Simulation summary

When a free-standing (010) slab of antipolar orthorhombic (Pbca) ZrO2 with 5 cation layers (indices in the a, b, c = 10.1, 5.3, 5.1 Å setting, adsorbate-free) is calculated with one-shot HSE06 on r2SCAN+rVV10 orbitals and geometries (remark: this method missed its lab check; the k-mesh can miss a band edge), the average bulk-referenced IP of the two surfaces is 9.68 eV.
We ran one-shot HSE06 on r2SCAN+rVV10 orbitals and geometries on a free-standing (112) film of 8 cation layers cut from tetragonal (P42/nmc) HfO2 (indexed on a 3.6 × 3.6 × 5.2 Å cell, at +1.5% biaxial strain, bare) (remark: this method missed its lab check; it may have no barrier to the lower form; only metastable; the k-mesh can miss a band edge) and found that its IP (bulk VBM, higher-vacuum-level side) is 7.84 eV and its E_vac − E_VBM(bulk) on the side with the lower vacuum level is 7.04 eV.